DFT results

r2SCAN gives PtPd2Se4 in Imma, No. 74 a mean Bader charge (Pd) of 0.20 e, a mean Bader charge (Pt) of 0.17 e and a mean Bader charge (Se) of -0.14 e.
r2SCAN predicts that Ga4AuPd3 in R3, No. 146 has a mean Bader charge (Pd) of -0.51 e, a mean Bader charge (Au) of -0.71 e and a mean Bader charge (Ga) of 0.56 e.
r2SCAN gives IrMg2Ca8 in C2/m, No. 12 a mean Bader charge (Ca) of 1.11 e, a mean Bader charge (Mg) of -2.55 e and a mean Bader charge (Ir) of -3.77 e.
r2SCAN gives GaNbTi in P6_3/mmc, No. 194 a mean Bader charge (Ti) of 1.12 e, a mean Bader charge (Nb) of 0.15 e and a mean Bader charge (Ga) of -1.27 e.
r2SCAN gives NiFeZr2Sb2 in R3m, No. 160 a mean Bader charge (Zr) of 1.48 e, a mean Bader charge (Fe) of -0.82 e, a mean Bader charge (Ni) of -0.87 e and a mean Bader charge (Sb) of -0.64 e.
r2SCAN gives Mg2TiPd3 in Cmmm a mean Bader charge (Mg) of 1.58 e, a mean Bader charge (Ti) of 1.52 e and a mean Bader charge (Pd) of -1.56 e.
r2SCAN predicts that MgNiCu2 in I4/mmm has a mean Bader charge (Mg) of 1.59 e, a mean Bader charge (Ni) of -0.61 e and a mean Bader charge (Cu) of -0.49 e.
r2SCAN gives ordered Nb3In0.5Ga0.5 in R-3, No. 148 a mean Bader charge (Nb) of 0.27 e, a mean Bader charge (In) of -0.83 e and a mean Bader charge (Ga) of -0.82 e.
r2SCAN+rVV10 gives UGa2SrCl8 in P2/m, No. 10 a mean Bader charge (Sr) of 1.65 e, a mean Bader charge (Ga) of 0.77 e, a mean Bader charge (U) of 2.39 e and a mean Bader charge (Cl) of -0.70 e.
r2SCAN+rVV10 predicts that Ba2Te3O8 in C2/c, No. 15 has a mean Bader charge (Ba) of 1.66 e, a mean Bader charge (Te) of 2.29 e and a mean Bader charge (O) of -1.27 e.
r2SCAN predicts that AgAuIn4 in P4/mmm has a mean Bader charge (Ag) of -0.62 e, a mean Bader charge (Au) of -1.09 e and a mean Bader charge (In) of 0.43 e.
r2SCAN predicts that ZnAgCu in P4/nmm, No. 129 has a mean Bader charge (Cu) of -0.11 e, a mean Bader charge (Ag) of -0.14 e and a mean Bader charge (Zn) of 0.24 e.